Calculated properties

At the RPBE ΔSCF on r²SCAN+rVV10 geometries level, a surface Ir atom (bonded to 9 Ir, and to I and Hf of the adsorbate; 1.2 Å below the adsorbate-free surface's top heavy atom) beside reacted HfI4 (split into HfI3 (on Ir and O) and I (on Ir)) on Ir(111), with a quarter layer of O in fcc hollows (2×2) (coverage 0.98 per nm²) (remark: its lab check passed, but had no case like this; other products may be lower) shows an Ir 4f7/2 binding energy (referenced to the Fermi level, calibrated to one measured line) of 60.43 eV and a ΔBE(Ir 4f7/2) vs. the substrate peak of -0.38 eV.